Calculated properties

According to r2SCAN+rVV10, the reaction Si-O + H2 → Si-H + H-O of one molecule with one Si-O bond in Hf<sub>2</sub>Si<sub>2</sub>O<sub>5</sub>N<sub>2</sub> in the amorphous state (at one 1.59 Å bond picked as typical, with the attacked Si bonded to 2 O and 2 N, and the leaving O to 1 Si and 1 Hf at an angle of 171° to the bond) (remark: a learned potential made the glass) has a zero-point correction to the energy of the molecule beside the bond before it reacts (relative to the free gas and the empty glass) of 0.09 eV.

According to rev-vdW-DF2, an ordered monolayer of the amine C8H19N (R-NH2 → RNH2*, R = octyl) on bare θ-TaN(0001), ending in Ta (remark: this kind of calculation missed its lab check) has a packing density with the lowest energy per molecule (out of 3.84, 4.48 and 5.38) of 3.84 molecules/nm².